First-principles data

We ran r2SCAN meta-GGA on LiCdInSe3 (lithium cadmium indium selenide) [Cm, No. 8] (under biaxial strain of -1.2% in the (001) plane) and found that its static dielectric constant is 9.0.
When ScGaN2 [P2/m] (+2.4% biaxial strain in the (100) plane) is calculated with PET-OMAD-S (machine-learned potential), the energy relative to the unstrained cell is 14.80 meV/atom and the mean in-plane stress, positive in tension is 9.012 GPa.